First-principles data

Crystal	System	Theory	Remark	Result
perovskite BaTiO3:Y,Al (1 Y_Ba + 1 Al_Ti per 8 f.u.)	one quasi-random cell, stress-free, space group Cm, pseudocubic axes a ≤ b ≤ c, single domain at 0 K and fixed strain	DFT-PBEsol	the same calculation in r2SCAN+rVV10 missed its lab check; the cell is polar, so this may be a frozen ferroelectric's response	minimum principal static relative permittivity 38.4; intermediate principal static dielectric constant 124; largest eigenvalue of the static dielectric tensor 178
beta-Ga2O3	complex of substitutional Fe on the Ga site and substitutional Li on the Ga site, in its lowest form at each charge	DFT-HSE06	the supercell may bias an open shell's anisotropy; not checked against measurements	ΔE_form at ε_vol = -1.5% (hydrostatic), q = -2, EF at VBM 89 meV; ΔE_form at ε_vol = +1.5% (hydrostatic), q = -2, EF at VBM -100 meV; change in defect formation energy at -2% biaxial strain in the (001) plane for charge state -2, with the Fermi level at the VBM 112 meV; change in defect formation energy at +2% biaxial strain in the (001) plane for charge state -2, with the Fermi level at the VBM -399 meV; change in defect formation energy at -1% strain under uniaxial stress along [100], charge state -2, Fermi level at the VBM 17 meV; change in defect formation energy at +1% strain under uniaxial stress along [100], charge state -2, Fermi level at the VBM -25 meV
diamond(100)-(2×1), with one F on each dimer atom	etch step (*C)2(*CF)CF + HF(g) → (*C)(*CF)CF2 + *CH (HF breaking the C-C back bond), 1.01 nm² cell	RPBE//r²SCAN+rVV10	r2SCAN+rVV10 missed its lab check on barriers	ΔE‡ relative to the adsorbed reactants 7.52 eV; ΔE‡ measured from the separated reactants 7.59 eV; reverse activation energy 2.05 eV; Ea,overall (largest value of later-state energy minus earlier-state energy) 7.59 eV
(001)-oriented anatase TiO2/SiO2 superlattice	5 and 1 cation planes in turn, stress-free, space group I-4m2, the ideal anatase cell's axes a ≤ b	r²SCAN+rVV10	this method missed its lab check; functionals give different space groups	soft-mode frequency along the a axis 269 cm-1; frequency of the soft mode polarized along b 269 cm-1; soft-mode frequency (E ∥ c) 396 cm-1; Δε_soft/ε_ion along a 0.39; fraction of the b-axis ionic permittivity due to the soft mode 0.39; fraction of the c-axis ionic permittivity due to the soft mode 0.90